crystal & theory & remark & thermodynamic threshold energy at 0 K [eV] \\
\hline
InH$_{2}$⁻ formation from gaseous InH$_{2}$(OH$_{2}$) by electron-induced dipolar dissociation with loss of H$_{2}$O⁺ & r²SCAN-D4//ωB97X-D3(BJ) & not checked against measurements & 11.44 \\